AFQMC on cohesion (against r²SCAN+rVV10) predicts that AlGeSe (R-3m) has an AFQMC correction to E_coh of -0.04 eV atom⁻¹.

AFQMC on cohesion (against r²SCAN) predicts that monoclinic BeCN₂ (P2₁/c) has an AFQMC correction to E_coh of -0.08 eV atom⁻¹.

AFQMC on cohesion (against r²SCAN+rVV10) predicts that CsCl-type RbCl has an AFQMC correction to E_coh of -0.02 eV atom⁻¹.

AFQMC on cohesion (against r²SCAN) gives rock-salt CaO an AFQMC correction to E_coh of -0.16 eV atom⁻¹.

AFQMC on cohesion (against r²SCAN) gives tetragonal SrCa₄O₅ (I4/m) an AFQMC correction to E_coh of -0.15 eV atom⁻¹.

AFQMC on cohesion (against r²SCAN) predicts that orthorhombic BaPoO₃ (Imma) has an AFQMC correction to E_coh of -0.03 eV atom⁻¹.

AFQMC on cohesion (against r²SCAN+rVV10) gives tetragonal Cd₄AsPBr₂ (I4̄2m) an AFQMC correction to E_coh of -0.14 eV atom⁻¹.

AFQMC on cohesion (against r²SCAN+rVV10) gives orthorhombic ZrOSe (Pnma) an AFQMC correction to E_coh of -0.04 eV atom⁻¹.

AFQMC on cohesion (against r²SCAN) gives rhombohedral BaZr(BO₃)₂ (R3̄) an AFQMC correction to E_coh of -0.02 eV atom⁻¹.

AFQMC on cohesion (against r²SCAN) predicts that rhombohedral YSc₃O₆ (R3) has an AFQMC correction to E_coh of -0.02 eV atom⁻¹.

AFQMC on cohesion (against r²SCAN) predicts that orthorhombic BaMg₂O₃ (Immm) has an AFQMC correction to E_coh of -0.07 eV atom⁻¹.

AFQMC on cohesion (against r²SCAN+rVV10) predicts that orthorhombic MgAl₂Se₄ (Cmmm) has an AFQMC correction to E_coh of -0.08 eV atom⁻¹.

AFQMC on cohesion (against r²SCAN) gives tetragonal CsHF₂ an AFQMC correction to E_coh of 0.01 eV atom⁻¹.

AFQMC on cohesion (against r²SCAN) predicts that RaBiO3 (R-3) has an AFQMC correction to E_coh of 0.05 eV atom⁻¹.

AFQMC on cohesion (against r²SCAN) gives hexagonal MoN₂ (P6̄m2) an AFQMC correction to E_coh of 0.28 eV atom⁻¹.

AFQMC on cohesion (against r²SCAN) gives CuBS2 (I-42d) an AFQMC correction to E_coh of -0.02 eV atom⁻¹.

AFQMC on cohesion (against r²SCAN) predicts that Rb2Se2O7 (P1) has an AFQMC correction to E_coh of 0.01 eV atom⁻¹.

AFQMC on cohesion (against r²SCAN) predicts that ScAlO3 (Cmcm) has an AFQMC correction to E_coh of -0.05 eV atom⁻¹.

AFQMC on cohesion (against r²SCAN) gives monoclinic AgIn(SeO₄)₂ (C2/m) an AFQMC correction to E_coh of 0.00 eV atom⁻¹.

AFQMC on cohesion (against r²SCAN) gives tetragonal BaCdPF (P4/nmm) an AFQMC correction to E_coh of -0.05 eV atom⁻¹.

AFQMC on cohesion (against r²SCAN) predicts that cubic BaF₂ (Fm3̄m) has an AFQMC correction to E_coh of -0.09 eV atom⁻¹.

AFQMC on cohesion (against r²SCAN) gives triclinic Au₃GaO₄ (P1̄) an AFQMC correction to E_coh of -0.07 eV atom⁻¹.

AFQMC on cohesion (against r²SCAN) gives monoclinic LiBe₄P₃ (Cm) an AFQMC correction to E_coh of -0.06 eV atom⁻¹.

AFQMC on cohesion (against r²SCAN+rVV10) predicts that tetragonal Cd₄TeSeS₂ (I4̄2m) has an AFQMC correction to E_coh of -0.12 eV atom⁻¹.